Simulation summary

Within DFT (r2SCAN), RhGe4 [P3_121] is found to have a median phonon energy weighted by contribution to the resistivity at 77 K of 12 meV.
Within DFT (r2SCAN), Ti2AlC [R-3m] is found to have a median phonon energy weighted by contribution to the resistivity at 77 K of 21 meV.
DyRu4B4 [I4_1/acd] was studied in DFT (PBEsol), where its median phonon energy weighted by contribution to the resistivity at 77 K equals 14 meV.
Within DFT (r2SCAN), MoNiP2 [P63/mmc] is found to have a median phonon energy weighted by contribution to the resistivity at 77 K of 18 meV.
Within DFT (r2SCAN), Sr5Zn3 [P4/mmm] is found to have a median phonon energy weighted by contribution to the resistivity at 77 K of 9.0 meV.
beta-divanadium nitride [P-31m] was studied in DFT (r2SCAN), where its median phonon energy weighted by contribution to the resistivity at 77 K equals 23 meV.
LaGe5 [Immm] was studied in DFT (r2SCAN), where its median phonon energy weighted by contribution to the resistivity at 77 K equals 8.3 meV.
Within DFT (r2SCAN), Hf2V3Ir [R-3m] is found to have a median phonon energy weighted by contribution to the resistivity at 77 K of 17 meV.
Within DFT (r2SCAN), NiAsSe [P213] is found to have a median phonon energy weighted by contribution to the resistivity at 77 K of 16 meV.
Y3Ru2Ge3 [Cmcm] was studied in DFT (r2SCAN), where its median phonon energy weighted by contribution to the resistivity at 77 K equals 14 meV.
Within DFT (r2SCAN), Sc2GeAs [Cmcm] is found to have a median phonon energy weighted by contribution to the resistivity at 77 K of 16 meV.
Within DFT (r2SCAN), MgZn2-type ZrTc2 is found to have a median phonon energy weighted by contribution to the resistivity at 77 K of 13 meV.
SmIrIn2 [Cmcm] was studied in DFT (r2SCAN), where its median phonon energy weighted by contribution to the resistivity at 77 K equals 9.1 meV.
Within PBEsol + SOC, Hf (hafnium) [P6/mmm] is found to have a median phonon energy weighted by contribution to the resistivity at 77 K of 10 meV.
Within DFT (r2SCAN), SmAuAl [Pnma] is found to have a median phonon energy weighted by contribution to the resistivity at 77 K of 9.6 meV.
MgRuSn4 [I4/mcm] was studied in DFT (r2SCAN), where its median phonon energy weighted by contribution to the resistivity at 77 K equals 14 meV.
Within DFT (r2SCAN), Y2Zn17 [R-3m] is found to have a median phonon energy weighted by contribution to the resistivity at 77 K of 13 meV.
ordered YTe0.25S0.75 [P6_3/mmc] was studied in DFT (r2SCAN), where its median phonon energy weighted by contribution to the resistivity at 77 K equals 14 meV.
Within DFT (r2SCAN), Nb3B2 [P4/mbm] is found to have a median phonon energy weighted by contribution to the resistivity at 77 K of 26 meV.
Within PBEsol + SOC, Mg4IrCu [I422] is found to have a median phonon energy weighted by contribution to the resistivity at 77 K of 9.9 meV.
Y4Sb3Te [Pmmm] was studied in PBEsol + SOC, where its median phonon energy weighted by contribution to the resistivity at 77 K equals 15 meV.
Within DFT (r2SCAN), D019 Ti3Ga is found to have a median phonon energy weighted by contribution to the resistivity at 77 K of 20 meV.
YRh2Si [P63/mmc] was studied in DFT (r2SCAN), where its median phonon energy weighted by contribution to the resistivity at 77 K equals 12 meV.
LiO2 (lithium superoxide) [Immm] was studied in DFT (r2SCAN), where its median phonon energy weighted by contribution to the resistivity at 77 K equals 17 meV.
Within DFT (r2SCAN), Nb2C (diniobium carbide) [P-3m1] is found to have a median phonon energy weighted by contribution to the resistivity at 77 K of 20 meV.
Within DFT (r2SCAN), LaPdAu4 [P-6m2] is found to have a median phonon energy weighted by contribution to the resistivity at 77 K of 4.2 meV.
ZrPtAl [P-62m] was studied in DFT (r2SCAN), where its median phonon energy weighted by contribution to the resistivity at 77 K equals 11 meV.
Sc4Bi3Se [Cmmm] was studied in DFT (r2SCAN), where its median phonon energy weighted by contribution to the resistivity at 77 K equals 16 meV.
Within DFT (r2SCAN), Pr2Ni2Sn [Immm] is found to have a median phonon energy weighted by contribution to the resistivity at 77 K of 8.9 meV.
Lu4Ir7Ge6 [Im-3m] was studied in DFT (r2SCAN), where its median phonon energy weighted by contribution to the resistivity at 77 K equals 15 meV.
rock-salt ThC [Fm-3m] was studied in DFT (r2SCAN), where its median phonon energy weighted by contribution to the resistivity at 77 K equals 14 meV.
Within DFT (r2SCAN), Cu3Ag [Pmma] is found to have a median phonon energy weighted by contribution to the resistivity at 77 K of 13 meV.